Computed values

[r2SCAN] As1 Eu1 H1 O4 (P2/c): As 4s PDOS per atom integrated over occupied states = 0.6, occupied As 4s band centre relative to E_F = -12.80 eV, As 4p PDOS per atom integrated over occupied states = 1.2, occupied As 4p band centre relative to E_F = -8.94 eV, O 2p PDOS per atom integrated over occupied states = 4.7, occupied O 2p band centre relative to E_F = -6.68 eV
[r²SCAN+rVV10 shifted to the HSE06 gap] C16H36I8N4O4Pb3 (P-1): index of refraction at 589 nm along a principal axis tilted 43° from b = 1.95, index of refraction at 589 nm along a principal axis tilted 51° from b = 2.05, n (λ = 589 nm, E at 40° to c) = 2.11
[r2SCAN] Ga4 Ir1 Rh3 (P4/mmm): Ga 4p PDOS per atom integrated over occupied states = 2.1, occupied Ga 4p band centre relative to E_F = -5.17 eV
[r2SCAN] As4 La1 Rh6 (P-6m2): CIE L* = 78, CIELAB a* = -4, CIELAB b* = 3, CIELAB chroma C* = 5
[r²SCAN+rVV10] Pd1 Rb2 Se2 (Immm): Rb 4p PDOS per atom integrated over occupied states = 6.0, centroid of the occupied Rb 4p PDOS (E_VBM = 0) = -11.15 eV, Pd 4d PDOS per atom integrated over occupied states = 9.1, centroid of the occupied Pd 4d PDOS (E_VBM = 0) = -2.24 eV, Se 4p PDOS per atom integrated over occupied states = 4.9, centroid of the occupied Se 4p PDOS (E_VBM = 0) = -2.06 eV
[r²SCAN+rVV10] Ba6 S8 Zr1 (Fm-3m): G = 25.8 GPa, Young's modulus = 64.9 GPa, transverse contraction ratio = 0.26, crystal density = 3.97 g/cm3, bulk modulus (K) = 45.1 GPa, elastic anisotropy index Aᵁ = 0.55
[r²SCAN+rVV10] C₁₆H₂₂CdN₄O₈ (P-1): electron effective mass m_e* along the b direction = 0.54 mₑ, electron effective mass m_e* at 14° from a = 8.1 mₑ, m_e* (6° from c*) = 33 mₑ
[r2SCAN] As2 Cd1 Cu1 La2 O2 (P-4m2): Cu quadrupolar coupling constant C_Q (absolute value) = 6.48 MHz, frequency of the uppermost Cu NQR line = 3.24 MHz, V_zz(Cd) = -0.29 ×10²¹ V/m², EFG asymmetry parameter η at the Cd site = 0.00, V_zz(As) = -7.38 ×10²¹ V/m², EFG asymmetry parameter η at the As site = 0.77
[r²SCAN+rVV10] Pd3Au3Te8 (R-3m): mean Bader atomic volume of palladium = 18.1 Å^3, mean Bader atomic volume of gold = 26.9 Å^3, mean Bader atomic volume of tellurium = 29.7 Å^3
[r2SCAN] Ac1 N5 Si3 (P2₁2₁2₁): enthalpy of formation = -1.47 eV atom⁻¹
[r2SCAN] orthorhombic OsB₂: Re(ε) at 633 nm = 9.9, imaginary part of the relative permittivity at 633 nm = 26
[r2SCAN] La8ScIn2 (Immm): La 5d PDOS per atom integrated over occupied states = 2.3, occupied La 5d band centre relative to E_F = -1.06 eV, La 4f PDOS per atom integrated over occupied states = 0.1, occupied La 4f band centre relative to E_F = -0.70 eV, Sc 3d PDOS per atom integrated over occupied states = 1.5, occupied Sc 3d band centre relative to E_F = -0.65 eV